Calculated properties

eta-Ta2N3 (No. 62), isolated Al impurity by r2SCAN (remark: it replaces Ta; with a chemical potential of -1.7 eV for the replaced atom) -> heat of solution from its element -0.20 eV
NbP (niobium phosphide) (No. 109), isolated Ti impurity by r2SCAN (remark: it replaces Nb; with a chemical potential of -2.11 eV for the replaced atom) -> heat of solution from its element -2.08 eV
La2BiO2 (I4/mmm), dilute Si solute by r2SCAN (remark: it replaces Bi; with a chemical potential of -1.52 eV for the replaced atom) -> heat of solution from its element 0.37 eV
ScPdGe (scandium palladium germanide) (No. 189), isolated Sb impurity by r2SCAN (remark: it replaces Ge; with a chemical potential of -1.11 eV for the replaced atom) -> heat of solution from its element -1.00 eV
V3Au2 intermetallic (No. 139), isolated Al impurity by r2SCAN (remark: it replaces V; with a chemical potential of -0.09 eV for the replaced atom) -> heat of solution from its element -0.67 eV
B2 CoAl (No. 221), isolated Si impurity by r2SCAN (remark: it replaces Al; with a chemical potential of -1.07 eV for the replaced atom) -> heat of solution from its element -1.01 eV
TiW7 intermetallic (No. 229), isolated Cu impurity by r2SCAN (remark: it replaces W; with a chemical potential of -0.02 eV for the replaced atom) -> heat of solution from its element 1.65 eV
L10 NiPt (P4/mmm), dilute Sc solute by r2SCAN (remark: it replaces Ni; with a chemical potential of -0.16 eV for the replaced atom) -> heat of solution from its element -2.86 eV
fcc Pd, isolated As impurity by r2SCAN (remark: it replaces Pd) -> heat of solution from its element -0.96 eV, heat of solution at saturation 0.68 eV, change of volume -0.6 Å³ per solute atom
NiPtSi2 (nickel platinum silicide) (No. 11), isolated Cr impurity by r2SCAN (remark: it replaces Ni; with a chemical potential of -0.9 eV for the replaced atom) -> heat of solution from its element -0.18 eV
SrMg4Sn2 intermetallic (No. 136), isolated Ru impurity by r2SCAN (remark: it replaces Mg; with a chemical potential of 0.0 eV for the replaced atom) -> heat of solution from its element 1.05 eV
B2 FeCo (No. 221), isolated Ni impurity by r2SCAN (remark: it replaces Co; with a chemical potential of -0.33 eV for the replaced atom) -> heat of solution from its element 0.22 eV
WCo3 (P-6m2), dilute Al solute by r2SCAN (remark: it replaces W; Another defect let the crystal relax to a form that is 4 meV per atom lower, so the crystal may be unstable, though in a metal so small a gain may come from the sampling of k-points; with a chemical potential of 0.0 eV for the replaced atom) -> heat of solution from its element -1.80 eV
CdI2-type TiTe2, isolated Al impurity by r2SCAN+rVV10 (remark: it replaces Ti; with a chemical potential of -2.49 eV for the replaced atom) -> heat of solution from its element -0.71 eV
TaNiB2 (Pnma), dilute Al solute by r2SCAN (remark: it replaces Ta; with a chemical potential of -1.97 eV for the replaced atom) -> heat of solution from its element 0.49 eV
ordered Zr0.125Ti0.875N (No. 225), isolated Cu impurity by r2SCAN (remark: it replaces Zr; with a chemical potential of -2.88 eV for the replaced atom) -> heat of solution from its element 1.16 eV
black P, isolated Rh impurity by r2SCAN+rVV10 (remark: it replaces P) -> heat of solution from its element 0.08 eV, heat of solution at saturation 2.75 eV, change of volume -6.3 Å³ per solute atom
Hf2AlSi2 (hafnium aluminum silicide) (No. 71), isolated As impurity by r2SCAN (remark: it replaces Si; with a chemical potential of 0.0 eV for the replaced atom) -> heat of solution from its element 0.54 eV
In (I4/mmm), dilute Nb solute by r2SCAN (remark: it replaces In) -> heat of solution from its element 1.02 eV, heat of solution at saturation 1.49 eV, change of volume -21.3 Å³ per solute atom, solute moment 1.1 μB
Zr2Cu (I4/mmm), dilute Si solute by r2SCAN (remark: it replaces Cu; with a chemical potential of -0.38 eV for the replaced atom) -> heat of solution from its element -1.23 eV
La2Rh3Sn5 intermetallic (No. 72), isolated Mo impurity by r2SCAN (remark: it replaces Rh; with a chemical potential of -0.9 eV for the replaced atom) -> heat of solution from its element 1.16 eV
V12Al3C8 (P63/mcm), dilute O solute on C's site by r2SCAN (remark: with a chemical potential of -1.24 eV for the replaced atom) -> heat of solution from its element -3.54 eV
PtGe2 (platinum germanide) (No. 58), isolated As impurity by r2SCAN (remark: it replaces Ge; with a chemical potential of 0.0 eV for the replaced atom) -> heat of solution from its element -0.22 eV
MnCu7 intermetallic (No. 225), isolated Ru impurity by r2SCAN (remark: it replaces Cu; with a chemical potential of 0.0 eV for the replaced atom) -> heat of solution from its element 0.33 eV
lautite (CuAsS), isolated Si impurity by r2SCAN (remark: it replaces As; with a chemical potential of -0.06 eV for the replaced atom) -> heat of solution from its element -0.34 eV
WGe2 (tungsten germanide) (No. 62), isolated Zr impurity by r2SCAN (remark: it replaces W; with a chemical potential of 0.0 eV for the replaced atom) -> heat of solution from its element -0.95 eV
L12 FeNi3 (No. 221), isolated Mg impurity by r2SCAN (remark: it replaces Fe; with a chemical potential of -0.51 eV for the replaced atom) -> heat of solution from its element -0.30 eV
C49 ZrSi2, dilute B on the Si site (BSi) by r2SCAN (remark: with a chemical potential of -0.01 eV for the replaced atom) -> heat of solution from its element 0.25 eV
AuCu3-type YTl3 (No. 221), isolated Sn impurity by r2SCAN (remark: it replaces Tl; with a chemical potential of -0.07 eV for the replaced atom) -> heat of solution from its element -0.31 eV
α-WSi2, isolated Zn impurity by r2SCAN (remark: it replaces Si; with a chemical potential of -0.46 eV for the replaced atom) -> heat of solution from its element 0.45 eV
ZrCuSiAs (P4/nmm), dilute P solute by r2SCAN (remark: it replaces As; with a chemical potential of -0.36 eV for the replaced atom) -> heat of solution from its element -0.75 eV
YB4 (yttrium boride) (No. 127), dilute O on the B site (OB) by r2SCAN (remark: with a chemical potential of -0.64 eV for the replaced atom) -> heat of solution from its element -0.35 eV